DFT results

We ran r2SCAN with the gap of HSE06, with independent particles on CuRhO<sub>2</sub> (space group P6<sub>3</sub>/mmc) and found that its film extinction coefficient at 248 nm is 1.53 and its real part of the film's complex refractive index at 248 nm is 2.91. When Cu<sub>3</sub>AlTe<sub>2</sub>I<sub>2</sub> (space group P-4m2) is calculated with r2SCAN with the gap of HSE06, with independent particles, the film extinction coefficient at 248 nm is 1.62 and the real part of the film's complex refractive index at 248 nm is 3.00. When Zr<sub>10</sub>Al<sub>9</sub>C<sub>16</sub> (space group P6<sub>3</sub>mc) is calculated with r2SCAN, with independent particles, the film extinction coefficient at 248 nm is 1.58 and the real part of the film's complex refractive index at 248 nm is 2.77. When Li<sub>4</sub>Cu<sub>2</sub>Te<sub>3</sub> (space group P-3m1) is calculated with r2SCAN+D4 with the gap of HSE06, with independent particles, the film extinction coefficient at 248 nm is 1.38 and the real part of the film's complex refractive index at 248 nm is 2.90. We ran r2SCAN, with independent particles on La<sub>3</sub>Bi<sub>3</sub>O<sub>11</sub> (space group Pn-3) and found that its film extinction coefficient at 248 nm is 0.50 and its real part of the film's complex refractive index at 248 nm is 2.45. We ran r2SCAN with the gap of HSE06, with independent particles on Sr<sub>5</sub>Ca<sub>4</sub>MgTe<sub>10</sub> (space group R-3m) and found that its film extinction coefficient at 248 nm is 1.58 and its real part of the film's complex refractive index at 248 nm is 2.79. When MgIn<sub>2</sub>Te<sub>2</sub>Se<sub>2</sub> (space group C2) is calculated with r2SCAN+rVV10 with the gap of HSE06, with independent particles, the film extinction coefficient at 248 nm is 1.62 and the real part of the film's complex refractive index at 248 nm is 2.95. When delafossite cuprous chromite is calculated with r2SCAN+U with the gap of HSE06, with independent particles, the film extinction coefficient at 248 nm is 1.20 and the real part of the film's complex refractive index at 248 nm is 2.69. When nickel rhodite (NiRh<sub>2</sub>O<sub>4</sub>) (space group Imma) is calculated with r2SCAN+U with the gap of HSE06, with independent particles, the film extinction coefficient at 248 nm is 1.05 and the real part of the film's complex refractive index at 248 nm is 2.29. We ran r2SCAN+rVV10 with the gap of HSE06, with independent particles on Li<sub>2</sub>InGaTe<sub>4</sub> (space group I-4) and found that its film extinction coefficient at 248 nm is 1.54 and its real part of the film's complex refractive index at 248 nm is 2.73. We ran r2SCAN, with independent particles on Ta<sub>3</sub>O (space group R-3c) and found that its film extinction coefficient at 248 nm is 2.60 and its real part of the film's complex refractive index at 248 nm is 2.10. We ran r2SCAN, with independent particles on MnAl<sub>12</sub> (space group Im-3) and found that its film extinction coefficient at 248 nm is 3.25 and its real part of the film's complex refractive index at 248 nm is 0.67.